Computed values

When a shorted capacitor of tetragonal (P4mm) BaTiO3 (001) between Pt(001) electrodes (16 cation planes thick, ending in TiO2 below and BaO above, fcc Pt strained to fit the film, abrupt single-domain model, polarized toward the top interface, planes counted from the interface that the polarization points away from) is calculated with r2SCAN+rVV10 (remark: not checked against measurements), the cation ⟨q_Bader⟩ in cation layer 1 is 2.19 e, the cation ⟨q_Bader⟩ in cation layer 2 is 1.57 e, the cation ⟨q_Bader⟩ in cation layer 3 is 2.28 e, the cation ⟨q_Bader⟩ in cation layer 4 is 1.56 e, the cation ⟨q_Bader⟩ in cation layer 5 is 2.28 e and the cation ⟨q_Bader⟩ in cation layer 6 is 1.56 e. When a shorted capacitor of wurtzite AlN (0001) between W-ended WN(0001) electrodes (8 cation planes thick, NiAs-type WN strained to fit the film, abrupt single-domain model, planes counted from the interface that the polarization points away from) is calculated with r2SCAN+rVV10 (remark: not checked against measurements), the cation ⟨q_Bader⟩ in cation layer 1 is 2.39 e, the cation ⟨q_Bader⟩ in cation layer 2 is 2.40 e, the cation ⟨q_Bader⟩ in cation layer 3 is 2.40 e, the cation ⟨q_Bader⟩ in cation layer 4 is 2.40 e, the cation ⟨q_Bader⟩ in cation layer 5 is 2.40 e and the cation ⟨q_Bader⟩ in cation layer 6 is 2.40 e. When a capacitor stack at 0 V (film: wurtzite Al0.75Sc0.25N (0001), both electrodes: Co (0001)) (8 cation planes thick, ordered alloy with zigzag chains of the rarer cation, hcp Co strained to fit the film, abrupt single-domain model, planes counted from the interface that the polarization points away from) is calculated with r2SCAN+rVV10 (remark: not checked against measurements; an electrode reconstructed), the cation ⟨q_Bader⟩ in cation layer 1 is 2.25 e, the cation ⟨q_Bader⟩ in cation layer 2 is 2.27 e, the cation ⟨q_Bader⟩ in cation layer 3 is 2.27 e, the cation ⟨q_Bader⟩ in cation layer 4 is 2.27 e, the cation ⟨q_Bader⟩ in cation layer 5 is 2.26 e and the cation ⟨q_Bader⟩ in cation layer 6 is 2.26 e. We ran r2SCAN+rVV10 on a metal–ferroelectric–metal stack (P4mm KNbO3 (001) film, IrAl (001) electrodes with Ir termination, short-circuited) (abrupt interfaces, CsCl-type IrAl strained to match a single-domain, KO-terminated film of 17 cation planes, numbered from the film face carrying negative bound charge) (remark: not checked against measurements; the electrode is strained by up to 6.1%) and found that its cation ⟨q_Bader⟩ in cation layer 1 is 0.78 e, its cation ⟨q_Bader⟩ in cation layer 2 is 2.83 e, its cation ⟨q_Bader⟩ in cation layer 3 is 0.83 e, its cation ⟨q_Bader⟩ in cation layer 4 is 2.86 e, its cation ⟨q_Bader⟩ in cation layer 5 is 0.83 e and its cation ⟨q_Bader⟩ in cation layer 6 is 2.86 e. When a wurtzite Al0.67Sc0.33N(0001) thin-film capacitor with its top and bottom Pt(111) electrodes shorted together (8 cation planes thick, ordered alloy with zigzag chains of the rarer cation, fcc Pt strained to fit the film, abrupt single-domain model, with Si in place of all the outermost cations at its top interface, polarized away from the top interface, planes counted from the interface that the polarization points away from) is calculated with r2SCAN+rVV10 (remark: not checked against measurements), the cation ⟨q_Bader⟩ in cation layer 1 is 2.81 e, the cation ⟨q_Bader⟩ in cation layer 2 is 2.24 e, the cation ⟨q_Bader⟩ in cation layer 3 is 2.23 e, the cation ⟨q_Bader⟩ in cation layer 4 is 2.23 e, the cation ⟨q_Bader⟩ in cation layer 5 is 2.22 e and the cation ⟨q_Bader⟩ in cation layer 6 is 2.23 e. When a shorted capacitor of tetragonal (P4mm) BaTiO3 (001) between SrO-ended SrVO3(001) electrodes (17 cation planes thick, ending in TiO2, cubic perovskite SrVO3 strained to fit the film, abrupt single-domain model, planes counted from the interface that the polarization points away from) is calculated with r2SCAN+rVV10 (remark: not checked against measurements), the cation ⟨q_Bader⟩ in cation layer 1 is 2.31 e, the cation ⟨q_Bader⟩ in cation layer 2 is 1.56 e, the cation ⟨q_Bader⟩ in cation layer 3 is 2.30 e, the cation ⟨q_Bader⟩ in cation layer 4 is 1.56 e, the cation ⟨q_Bader⟩ in cation layer 5 is 2.30 e and the cation ⟨q_Bader⟩ in cation layer 6 is 1.56 e. We ran r2SCAN+rVV10 on a shorted capacitor of tetragonal (P4mm) KNbO3 (001) between Pt(001) electrodes (17 cation planes thick, ending in NbO2, fcc Pt strained to fit the film, abrupt single-domain model, planes counted from the interface that the polarization points away from) (remark: not checked against measurements) and found that its cation ⟨q_Bader⟩ in cation layer 1 is 2.64 e, its cation ⟨q_Bader⟩ in cation layer 2 is 0.83 e, its cation ⟨q_Bader⟩ in cation layer 3 is 2.85 e, its cation ⟨q_Bader⟩ in cation layer 4 is 0.83 e, its cation ⟨q_Bader⟩ in cation layer 5 is 2.86 e and its cation ⟨q_Bader⟩ in cation layer 6 is 0.83 e. When a tetragonal KNbO3(001) thin film (space group P4mm) with rhodium (001) top and bottom electrodes shorted together (17 cation planes thick, ending in KO, fcc Rh strained to fit the film, abrupt single-domain model, planes counted from the interface that the polarization points away from) is calculated with r2SCAN+rVV10 (remark: not checked against measurements), the cation ⟨q_Bader⟩ in cation layer 1 is 0.78 e, the cation ⟨q_Bader⟩ in cation layer 2 is 2.83 e, the cation ⟨q_Bader⟩ in cation layer 3 is 0.83 e, the cation ⟨q_Bader⟩ in cation layer 4 is 2.86 e, the cation ⟨q_Bader⟩ in cation layer 5 is 0.83 e and the cation ⟨q_Bader⟩ in cation layer 6 is 2.86 e. We ran r2SCAN+rVV10 on (001)-oriented m-HfO2 (P21/c) between two tungsten (110) electrodes shorted to each other (8 cation planes thick, clamped to the polar phase's lattice, twofold axis a along the polar phase's long axis, bcc W strained to fit the film, abrupt single-domain model, planes counted from an interface, mean of both sides) (remark: not checked against measurements) and found that its cation ⟨q_Bader⟩ in cation layer 1 is 2.41 e, its cation ⟨q_Bader⟩ in cation layer 2 is 2.64 e, its cation ⟨q_Bader⟩ in cation layer 3 is 2.64 e and its cation ⟨q_Bader⟩ in cation layer 4 is 2.64 e. We ran r2SCAN+rVV10 on a shorted capacitor of polar (Pca21) Hf0.5Zr0.5O2 (111) between Ru(0001) electrodes (6 cation planes thick, ordered alloy, hcp Ru strained to fit the film, abrupt single-domain model, polarization counted from cubic fluorite, with Y in place of all the outermost cations and 1/2 O removed for each outermost cation at its top interface, polarized toward the top interface, planes counted from the interface that the polarization points away from) (remark: not checked against measurements) and found that its cation ⟨q_Bader⟩ in cation layer 1 is 2.57 e, its cation ⟨q_Bader⟩ in cation layer 2 is 2.67 e, its cation ⟨q_Bader⟩ in cation layer 3 is 2.67 e, its cation ⟨q_Bader⟩ in cation layer 4 is 2.67 e, its cation ⟨q_Bader⟩ in cation layer 5 is 2.67 e and its cation ⟨q_Bader⟩ in cation layer 6 is 2.10 e.